Computed values

vdW-DF3-opt1 predicts that the Ti₃V₂N₄(110) surface in C2/m (11.1 Å film) (remark: doubtful: it includes the strain energy of another functional's geometry) has a surface energy of 3.54 J/m2.
MACE-MPA-0+D3(BJ) (machine-learned potential) predicts that Cs₄CdHgTe₄ in I222 has a volume of 45.0 Å³/atom.
AM05 predicts that tin-site lead in BaB₂SnO₆ in R3̄ (1 in 4) (remark: doubtful: it includes the strain energy of another functional's geometry) has a substitution energy of 2.59 eV.
r²SCAN predicts that neutral interstitial hydrogen in CoPbO₆At in P312 (27-atom cell) (remark: doubtful) has a largest spin moment on one atom of 0.706 μB.